Formula; Symmetry; System; Theory; Remark; E_surf [J/m²]
HgInPSe; R3m; (11-20) surface, 12.6 Å film; BEEF-vdW; doubtful: it includes the strain energy of another functional's geometry; 0.4
Al₄RhYGe₂(11-20) surface; #166; 8.2 Å thin film; optB88-vdW; doubtful: it includes the strain energy of another functional's geometry; 1.3